compound, space group, functional, result
orthorhombic InZnBa3, "Cmcm, orthorhombic", DFT (r2SCAN), "product of λ and the phonons' mean square energy in r2SCAN, with any correction for spin-orbit coupling 20 meV²; logarithmic mean energy of the phonons that couple 6.37 meV"
rhombohedral HfScN2, "R-3m, rhombohedral", "Eliashberg theory (on r2SCAN's linear response, with PBEsol's spin-orbit correction)", "product of λ and the phonons' mean square energy in r2SCAN, with any correction for spin-orbit coupling 979 meV²; logarithmic mean energy of the phonons that couple 37.6 meV"
Sc3Ni2Al4, P-6, DFT (r2SCAN), "product of λ and the phonons' mean square energy in r2SCAN, with any correction for spin-orbit coupling 124 meV²; logarithmic mean energy of the phonons that couple in r2SCAN, with any correction for spin-orbit coupling 13.4 meV"
tetragonal InCu8, "I4/mmm, tetragonal", DFT (r2SCAN), "product of λ and the phonons' mean square energy in r2SCAN, with any correction for spin-orbit coupling 57 meV²; logarithmic mean energy of the phonons that couple in r2SCAN, with any correction for spin-orbit coupling 14.6 meV"